Simulation summary

## monoclinic C$_{15}$H$_{11}$AsOS$_{2}$ (Cc, monoclinic)
r2SCAN+rVV10 results
formation energy relative to the convex hull: 260 meV/atom
cohesive energy (E$_{coh}$): 5.07 eV per atom
calculated density: 1.67 g/cc

## triclinic C$_{16}$H$_{9}$CrMnO$_{7}$ (P$\bar{1}$, triclinic)
r2SCAN+rVV10 results
ΔE$_{f}$: -0.35 eV per atom

## monoclinic ScErO$_{2}$Te (P2$_{1}$/m, monoclinic)
DFT-r2SCAN results
valence-band separation E$_{v1}$ − E$_{v2}$: 0.53 eV

## monoclinic SnTl$_{2}$Rb$_{2}$Br$_{6}$ (C2/m, monoclinic)
r2SCAN+rVV10 results
principal EFG component V$_{zz}$ at the Rb site: 1.94 ×10²¹ V/m²
rubidium electric field gradient (EFG) asymmetry parameter: 0.99
absolute value of eQV_zz/h at the rubidium nucleus: 6.26 MHz
max. NQR freq. (Rb): 3.61 MHz
principal EFG component V$_{zz}$ at the Tl site: 2.07 ×10²¹ V/m²
thallium electric field gradient (EFG) asymmetry parameter: 0.10

## tetragonal Zn$_{12}$Dy (I4/mmm, tetragonal)
DFT-r2SCAN results
dysprosium 5d occupation number per atom: 3.3
barycentre of the filled part of the Dy 5d band referenced to the Fermi energy: -2.24 eV
zinc 3d occupation number per atom: 10
barycentre of the filled part of the Zn 3d band referenced to the Fermi energy: -7.84 eV

## monoclinic TiHfCa$_{2}$O$_{6}$ (P2$_{1}$/c, monoclinic)
DFT-r2SCAN results
Pugh ratio (K/G): 1.72
longitudinal sound velocity: 7.54 km/s
transverse speed of sound: 4.32 km/s
average elastic wave velocity v$_{m}$: 4.80 km/s
Θ$_{D}$: 625 K
minimum lattice thermal conductivity: 1.7 W/(m·K)

## Ca2YSe3 (P-3m1)
r2SCAN+rVV10 results
average partial charge on calcium by Bader partitioning: 1.46 e
average partial charge on yttrium by Bader partitioning: 1.76 e
average partial charge on selenium by Bader partitioning: -1.56 e

## H-phase Ti$_{2}$CS
DFT-r2SCAN results
plasma energy: 2.72 eV
Fermi velocity v$_{F}$ (rms): 3.88 ×10⁵ m/s
ρλ: 29.4 ×10⁻¹⁶ Ω m²
smallest principal plasma frequency: 2.43 eV
ω$_{p}$,max: 2.85 eV
ρ × λ (best axis): 26.9 ×10⁻¹⁶ Ω m²

## orthorhombic CuY$_{2}$Si (Amm2, orthorhombic)
DFT-r2SCAN results
resistivity × MFP, worst axis: 39.8 ×10⁻¹⁶ Ω m²
transport spin polarization: 25 %

## orthorhombic Ga$_{3}$Cu$_{5}$Y$_{2}$ (Ibam, orthorhombic)
DFT-r2SCAN results
plasma energy: 4.25 eV
Fermi velocity v$_{F}$ (rms): 4.88 ×10⁵ m/s
ρλ: 14.2 ×10⁻¹⁶ Ω m²
smallest principal plasma frequency: 3.97 eV
ω$_{p}$,max: 4.74 eV
ρ × λ (best axis): 11.1 ×10⁻¹⁶ Ω m²

## monoclinic Bi$_{3}$Ba$_{4}$TlO$_{12}$ (C2/m, monoclinic)
DFT-r2SCAN results
bismuth 6s occupation number per atom: 1.2
barycentre of the filled part of the Bi 6s band referenced to the Fermi energy: -9.23 eV
bismuth 6p occupation number per atom: 1.2
barycentre of the filled part of the Bi 6p band referenced to the Fermi energy: -4.85 eV
oxygen 2p occupation number per atom: 5.1
barycentre of the filled part of the O 2p band referenced to the Fermi energy: -2.81 eV

## monoclinic Cu$_{2}$TlK$_{3}$F$_{9}$ (C2, monoclinic)
r2SCAN+U results
magnetization M: 0.00 Bohr magnetons per atom

## rhombohedral CuPt$_{4}$ (R$\bar{3}$m, rhombohedral)
DFT-r2SCAN results
C$_{abs}$/V of a small sphere in water (400–700 nm): 13 μm²/μm³
C$_{abs}$/V of a small sphere in water (700–1350 nm): 2.3 μm²/μm³

## orthorhombic AgCu$_{3}$Ca$_{4}$ (Pmm2, orthorhombic)
DFT-r2SCAN results
Bader volume averaged over Ca sites: 16.3 Å3
Bader volume averaged over Cu sites: 31.4 Å3
Bader volume averaged over Ag sites: 36.1 Å3

## monoclinic EuNa$_{4}$Si$_{2}$Po$_{6}$ (C2, monoclinic)
r2SCAN+rVV10 results
V/N: 33.0 Å3/atom

## rhombohedral La$_{8}$P$_{3}$Se$_{4}$S (R$\bar{3}$m, rhombohedral)
r2SCAN+rVV10 results
L* value: 46
CIE a*: -10
color parameter b*: -17
C* (CIELAB color): 20

## cubic sodium bromate (P2$_{1}$3, cubic)
DFT-r2SCAN results
bromine 4p occupation number per atom: 2.4
VBM-referenced center of mass of the occupied Br 4p partial DOS: -5.77 eV
oxygen 2p occupation number per atom: 4.8
VBM-referenced center of mass of the occupied O 2p partial DOS: -1.99 eV

## hexagonal Ag$_{3}$Sc$_{5}$ (P6$_{3}$/mcm, hexagonal)
DFT-r2SCAN results
imaginary part of the interband dielectric function at 3 eV: 8.6
imaginary part of the interband dielectric function at 5 eV: 4.5

## trigonal NpAcErO$_{6}$ (P$\bar{3}$1c, trigonal)
r2SCAN shifted to the HSE06 gap results
n$_{∞}$: 1.97
electronic dielectric constant: 3.87
optical constant n at 589 nm: 2.01
long-wavelength birefringence: 0.107
optical birefringence at 589 nm: 0.116
reciprocal dispersive power: 31

## tetragonal ZnNi$_{9}$Zr$_{2}$ (P4/mmm, tetragonal)
DFT-r2SCAN results
absolute value of eQV_zz/h at the zinc nucleus: 0.891 MHz
max. NQR freq. (Zn): 0.267 MHz

## hexagonal Ga$_{3}$Hf$_{10}$Sb$_{3}$ (P$\bar{6}$2m, hexagonal)
DFT-r2SCAN results
absolute value of eQV_zz/h at the antimony nucleus: 128 MHz
max. NQR freq. (Sb): 34.2 MHz

## Ba2PtIn (Cm)
r2SCAN+rVV10 results
resistivity × MFP, worst axis: 35.4 ×10⁻¹⁶ Ω m²

## hexagonal Cu$_{3}$Ca$_{2}$Ge (P6$_{3}$/mmc, hexagonal)
DFT-r2SCAN results
C$_{abs}$/V of a small sphere in water (400–700 nm): 19 μm²/μm³
C$_{abs}$/V of a small sphere in water (700–1350 nm): 5.5 μm²/μm³

## rhombohedral Pt$_{12}$CaB$_{6}$ (R$\bar{3}$m, rhombohedral)
DFT-r2SCAN results
resistivity × MFP, worst axis: 28.4 ×10⁻¹⁶ Ω m²